First-principles data

crystal  symmetry  functional  G$_H$ [GPa]  Hill Young's modulus E$_H$ [GPa]  elastic stiffness c11 [GPa]  elastic stiffness c12 [GPa]  elastic stiffness c44 [GPa]  Poisson's ratio (Hill)
YF3  Pm-3m  PET-MAD-S 1.6 (machine-learned potential)  29.32  78.45  209.2  16.34  9.27  0.338